{"formula": "Ge1 O6 Sr2 Zr1", "sg": "Fm-3m, #225", "case": "negative charge carriers (e⁻)", "xc": "r²SCAN with spin–orbit coupling", "Seebeck coefficient α for a doping density of 1e+18/cm³ at 600 K [μV K⁻¹]": -695, "Seebeck coefficient α for a doping density of 1e+19/cm³ at 600 K [μV K⁻¹]": -497, "Seebeck coefficient α for a doping density of 1e+20/cm³ at 600 K [μV K⁻¹]": -303, "Seebeck coefficient α for a doping density of 1e+21/cm³ at 600 K [μV K⁻¹]": -137}
{"formula": "CuAlTeSe", "sg": "Cc", "xc": "r²SCAN", "remark": "signs depend on the cell's orientation", "piezoelectric modulus d31 [pC/N]": 0.2, "piezoelectric modulus d32 [pC/N]": -0.1, "piezoelectric modulus d33 [pC/N]": 0.0, "piezoelectric modulus d35 [pC/N]": 0.0}
{"formula": "Cl6 Gd3 N1", "sg": "P-1, #2", "xc": "r²SCAN and HSE06", "static ε_r": 11.9}
{"formula": "Co1 I12 Tb7", "sg": "R-3, #148", "xc": "r²SCAN+rVV10", "phonon band center [cm⁻¹]": 95, "Debye temperature from the first moment of the phonon density of states [K]": 182, "width of the largest phonon bandgap [cm⁻¹]": 98, "zero-point vibrational energy (ZPVE) [meV per atom]": 17.6, "heat capacity per unit mass at constant volume and 298 K [J/(g K)]": 0.181}
{"formula": "GdOBr", "sg": "P4/nmm", "case": "at 600 K", "xc": "r²SCAN+rVV10", "lattice contribution to the thermal conductivity parallel to a [W/m·K]": 4.6, "phonon thermal conductivity along b [W/m·K]": 4.6, "lattice thermal conductivity κ_l in the c direction [W/m·K]": 0.62}
{"formula": "A15 Mo3Pt", "sg": "Pm-3n", "case": "at 300 K", "xc": "r²SCAN", "median heat-carrier MFP [nm]": 26, "median group velocity of heat-carrying phonons [km/s]": 2.3, "median relaxation time τ of the heat carriers [ps]": 11}
{"formula": "Ca2 In2 O5", "sg": "Ima2, #46", "xc": "r²SCAN with spin–orbit coupling", "intrinsic thermopower at 900 K with a scattering rate proportional to the density of states [μV K⁻¹]": -788}
{"formula": "Ga5 O14 Ti1 Y3", "sg": "P321, #150", "case": "negative charge carriers (e⁻)", "xc": "HSE06 with spin–orbit coupling", "maximum power factor per unit relaxation time (PF/τ) at 300 K [×10¹⁰ W/(m K² s)]": 11, "maximum power factor per unit relaxation time (PF/τ) at 600 K [×10¹⁰ W/(m K² s)]": 14, "maximum power factor per unit relaxation time (PF/τ) at 900 K [×10¹⁰ W/(m K² s)]": 15}
{"formula": "Ge1 Se1 Te3 Zr1", "sg": "Cmc21, #36", "xc": "r²SCAN+rVV10 and r²SCAN", "maximum longitudinal piezoelectric coefficient e_33* [C/m²]": 0.31, "maximum longitudinal piezoelectric coefficient d_33* [pC/N]": 9.2, "largest shear piezoelectric modulus d [pC/N]": 16.8, "magnitude of d_h [pC/N]": 10.2, "piezoelectric voltage constant g_33 maximized over crystal orientation [mV m/N]": 86.9, "highest thickness coupling coefficient k_t² [%]": 1.8}
{"formula": "barium erbium niobate", "sg": "Fm-3m, #225", "xc": "r²SCAN", "remark": "has imaginary modes", "electronic dielectric constant": 4.44, "index of refraction": 2.11, "birefringence": 0.000, "R (below E_g)": 0.127, "electronic polarizability [Å³ per formula unit]": 19.0, "highest polar LO phonon frequency [cm⁻¹]": 701}
{"formula": "Li1 N4 Re1 Sr2", "sg": "P21/m, #11", "xc": "r²SCAN", "high-frequency edge of the phonon DOS [cm⁻¹]": 982, "highest LO phonon frequency at Γ [cm⁻¹]": 980, "phonon band center [cm⁻¹]": 354, "Debye temperature from the first moment of the phonon density of states [K]": 680, "width of the largest phonon bandgap [cm⁻¹]": 254, "zero-point vibrational energy (ZPVE) [meV per atom]": 65.9}
{"formula": "manganese thiogallate", "sg": "P-42m, #111", "xc": "r²SCAN", "square root of the per-axis mean-square displacement (MSD) of Mn at 0 K [Å]": 0.050, "square root of the per-axis mean-square displacement (MSD) of Ga at 0 K [Å]": 0.044, "square root of the per-axis mean-square displacement (MSD) of S at 0 K [Å]": 0.052}